| Crystal | Symmetry | Functional | Remark | Log10 of Cu's ionic conductivity (or its upper limit) at 600 K in the perfect crystal, in dynamics under a potential corrected by DFT [S/cm] |
|---|---|---|---|---|
| Cu5CsSe3 | Pmma, No. 51 | PET-MAD corrected by r2SCAN, by classical dynamics | an upper limit | -3.30 |